Calculated properties

cubic LaHg2Zn [Fm-3m, No. 225] was studied in BLYP (remark: doubtful), where its electronic DOS in a window of about ±0.2 eV centered on the Fermi energy equals 0.554 states/eV per atom and its average Fermi velocity equals 6.894 10⁵ m/s.
monoclinic Ag5Au2 [C2/m, No. 12] (+2% biaxial strain in the (100) plane) was studied in DFT (r2SCAN), where its electronic DOS in a window of about ±0.2 eV centered on the Fermi energy equals 0.260 states/eV per atom, its energy difference ΔE with respect to the unstrained lattice equals 4.803 meV per atom and its ⟨σ∥⟩ (tension positive) equals 2.227 GPa.
Within TASK, Fe5Ga2Pb [I4/mmm] is found to have an electronic DOS in a window of about ±0.2 eV centered on the Fermi energy of 0.565 states/eV per atom, a spin polarization near EF of -59.03 % and a maximum spin magnetic moment on a single atom of 2.958 μ_B.
Within DFT (PBEsol), trigonal SrCaAu2Si2 [P-3m1, No. 164] is found to have an electronic DOS in a window of about ±0.2 eV centered on the Fermi energy of 0.676 states/eV per atom.
Within OFR2, tetragonal Ba3LaCu4 [P4/mmm, No. 123] (on the lattice of Ba3LaAu4) is found to have an electronic DOS in a window of about ±0.2 eV centered on the Fermi energy of 0.978 states/eV per atom.
CrVNbN3 [I4mm] (on the lattice of CrTiNbN3) was studied in hybrid DFT (HSE06) (remark: doubtful), where its electronic DOS in a window of about ±0.2 eV centered on the Fermi energy equals 0.243 states/eV per atom, its spin polarization near EF equals 16.29 % and its maximum spin magnetic moment on a single atom equals 2.937 μ_B.
Within DFT (LDA), PbSi4C4Sn [Cm] (on the lattice of GeSi4C4Sn) is found to have an electronic DOS in a window of about ±0.2 eV centered on the Fermi energy of 0.154 states/eV per atom.
trigonal PbSiP2 [P3m1, No. 156] (-4.5% biaxial strain in the (0001) plane, other dimensions held) was studied in optB88-vdW, where its electronic DOS in a window of about ±0.2 eV centered on the Fermi energy equals 0.178 states/eV per atom, its average Fermi velocity equals 3.292 10⁵ m/s, its energy difference ΔE with respect to the unstrained lattice equals 45.84 meV per atom and its ⟨σ∥⟩ (tension positive) equals -6.223 GPa.
monoclinic Mn2Fe3Co2 [Cm, No. 8] was studied in N12, where its electronic DOS in a window of about ±0.2 eV centered on the Fermi energy equals 1.549 states/eV per atom, its spin polarization near EF equals 8.39 % and its maximum spin magnetic moment on a single atom equals 2.162 μ_B.
orthorhombic Nb9Cu [Cmmm, No. 65] was studied in AM05, where its electronic DOS in a window of about ±0.2 eV centered on the Fermi energy equals 1.159 states/eV per atom.
Within DFT (LDA), monoclinic InNbS3 [P2_1/m, No. 11] (+1% biaxial strain in the (100) plane) is found to have an electronic DOS in a window of about ±0.2 eV centered on the Fermi energy of 0.219 states/eV per atom.
Within optB88-vdW, hexagonal TiCoGe [P-62m, No. 189] is found to have an electronic DOS in a window of about ±0.2 eV centered on the Fermi energy of 0.915 states/eV per atom and a maximum spin magnetic moment on a single atom of 0.000 μ_B.
Within WC, tetragonal EuMgAl3 [I-4m2, No. 119] is found to have an electronic DOS in a window of about ±0.2 eV centered on the Fermi energy of 0.672 states/eV per atom, a spin polarization near EF of 60.48 % and a maximum spin magnetic moment on a single atom of 6.710 μ_B.
tetragonal Fe4O5 [I4/m, No. 87] was studied in DFT (r2SCAN), where its electronic DOS in a window of about ±0.2 eV centered on the Fermi energy equals 0.532 states/eV per atom, its spin polarization near EF equals -100 % and its maximum spin magnetic moment on a single atom equals 3.933 μ_B.
Within DFT (r2SCAN), cubic Ca8Co [Fm-3m, No. 225] (-0.75% uniaxial strain along [110]) (remark: doubtful) is found to have an electronic DOS in a window of about ±0.2 eV centered on the Fermi energy of 0.752 states/eV per atom.
rhombohedral VCo2Si3 [R3m, No. 160] was studied in DFT (r2SCAN), where its electronic DOS in a window of about ±0.2 eV centered on the Fermi energy equals 0.413 states/eV per atom.
HfZrSiP [P-6m2] was studied in HISS, where its electronic DOS in a window of about ±0.2 eV centered on the Fermi energy equals 0.440 states/eV per atom.
Within DFT (LDA), rhombohedral Sn3Zn2Te5 [R-3m, No. 166] (at 2 GPa) is found to have an electronic DOS in a window of about ±0.2 eV centered on the Fermi energy of 0.169 states/eV per atom.
Within DFT (PBEsol), orthorhombic Ti2Ni3 [Cmcm, No. 63] (+1% uniaxial strain along [100]) is found to have an electronic DOS in a window of about ±0.2 eV centered on the Fermi energy of 0.741 states/eV per atom, an energy difference ΔE with respect to the unstrained lattice of 0.819 meV per atom and a uniaxial stress (tension positive) of 2.172 GPa.
PtCo2CuRuAl5 [Cm] (+3% uniaxial strain along [010]) was studied in DFT (PBEsol), where its electronic DOS in a window of about ±0.2 eV centered on the Fermi energy equals 0.634 states/eV per atom, its energy difference ΔE with respect to the unstrained lattice equals 7.931 meV per atom and its uniaxial stress (tension positive) equals 6.212 GPa.
Within MS2, cubic MnAu2Sn [Fm-3m, No. 225] is found to have an electronic DOS in a window of about ±0.2 eV centered on the Fermi energy of 0.262 states/eV per atom, an average Fermi velocity of 9.046 10⁵ m/s, a spin polarization near EF of -31.16 % and a maximum spin magnetic moment on a single atom of 3.985 μ_B.
Within hybrid DFT (HSE06), tetragonal La2Ni3ZnSb4 [P-4m2, No. 115] (+1% uniaxial strain along [110], other dimensions held) (remark: doubtful: the average over energy may be far from the value at the Fermi level itself, and can even change the other way) is found to have an electronic DOS in a window of about ±0.2 eV centered on the Fermi energy of 0.266 states/eV per atom.
tetragonal Hf5Zn3 [P4/mmm, No. 123] (-1% biaxial strain in the (001) plane) was studied in DFT (r2SCAN), where its electronic DOS in a window of about ±0.2 eV centered on the Fermi energy equals 0.567 states/eV per atom and its ⟨σ∥⟩ (tension positive) equals -1.121 GPa.
monoclinic NbPtS2Se2 [Pm, No. 6] (at 2 GPa) was studied in GFN1-xTB (tight binding) (remark: doubtful: it relaxed to a cell whose proportions differ from the given one's by over 8%), where its electronic DOS in a window of about ±0.2 eV centered on the Fermi energy equals 0.624 states/eV per atom.